When a zinc atom occupying an aluminum lattice site (ZnAl) in Al₃YN₄ (space group Cm, monoclinic) (atomically ordered alloy, substitution at the 2a Wyckoff site, 4 neighbouring N atoms, average site–N distance 1.96 Å) is calculated with HSE06 (remark: not checked against measurements), the photoluminescence linewidth at 300 K for recombination of a conduction-band electron with the defect in charge state 0 is 0.50 eV.
When C on Mg's site in MgO (space group Fm-3m) is calculated with DD-RSH-CAM, the emission FWHM at 300 K for hole capture in charge state +1 is 1.17 eV.